formula & space group & system & method & remark & result \\
\hline
BeLa$_3$CrS$_7$ & P6$_3$ & - & TM & not the ground state & theoretical widest band gap in the vicinity of the Fermi level 1.143 eV; theoretical gap between the highest occupied and lowest unoccupied levels 1.143 eV \\
(110) Rb$_2$Cd$_2$SSe$_2$ surface & C2/m & 12.2 Å film & r2SCAN+D3(BJ)-ATM & - & E$_{vac}$ − E$_{CBM}$ 2.05 eV \\
CrCoPt$_2$ & P4/mmm & - & LDA (VWN) & doubtful & near-Fermi-level density of states (DOS, window half-width ≈ 0.4 eV) 1.122 states/eV per atom; spin polarization near E$_F$ 71.05 %; maximum spin magnetic moment on a single atom 2.306 Bohr magnetons \\
InGaO$_3$ II & - & Ca-on-In substitution (Ca$_\text{In}$), 1 in 6 & DD-PBE0 & - & theoretical gap between the highest occupied and lowest unoccupied levels 0.000 eV; total magnetization of the cell 1 Bohr magnetons; maximum spin magnetic moment on a single atom 0.080 Bohr magnetons \\